First-principles data

BiSb5SeTe8 (space group #8)
functional: PET-MAD-S 1.6+D3(BJ) (machine-learned potential)
lowest q = 0 optical phonon frequency ν_opt (minus sign if imaginary): 36.17 1/cm

RbTl2InBr4 (space group P2/m)
functional: HSE06
computed largest spacing between adjacent energy levels near the Fermi level: 2.448 eV
computed highest occupied to lowest unoccupied eigenvalue gap: 2.448 eV

KNaZnO2 (space group C2/c), (001) surface, 4.4 Å film
functional: r2SCAN+rVV10
surface formation energy: 0.6 J/m²

Hf3S5Te (space group #156), Sb_Te, on 1 of 4 sublattice sites
functional: r2SCAN+D3(BJ)
lattice parameter a: 3.660 Å
unit-cell parameter c: 18.27 Å
avg. dopant–NN distance (3 neighbors): 2.947 Å
relative variation of the volume per atom: -0.455 %

Sr3Zn2Sn4 (space group #12), Sb_Sn (3-fold site), on 1 of 12 sublattice sites
functional: PBEsol
density of electronic states g(E) within roughly 0.4 eV on either side of the Fermi level: 0.306 states/eV per atom

(010)-oriented Nb2Co3Ag surface (space group #40), 8.3-Å-thick slab
functional: HSE06
density of electronic states g(E) within roughly 0.2 eV on either side of the Fermi level: 0.670 states/eV per atom

HgZn2Se3 (space group #156), In_Zn (site 4 of 4), on 1 of 12 sublattice sites
functional: r2SCAN
lattice parameter a: 4.132 Å
unit-cell parameter c: 20.63 Å
avg. dopant–NN distance (4 neighbors): 2.700 Å
relative variation of the volume per atom: 2.178 %

(11-20)-oriented KAgF6 surface (space group #166), 7.7-Å-thick slab
functional: HSE06
ionization potential (IP): 11.5 eV

tetragonal yttrium disilicide
functional: HSE06
density of electronic states g(E) within roughly 0.4 eV on either side of the Fermi level: 0.323 states/eV per atom

(0001)-oriented Sr3CoC3N3 surface (space group #176), 8.0-Å-thick slab
functional: N12-SX
ionization potential (IP): 2.1 eV

Mn2PdNi9 (space group P4/mmm)
functional: SevenNet-l3i5 (machine-learned potential)
elastic modulus C44: 93.39 GPa
Poisson's ratio (Hill): 0.330

(001)-oriented KAl2NbO6 surface (space group #15), 11.3-Å-thick slab
functional: r2SCAN
ionization potential (IP): 6.0 eV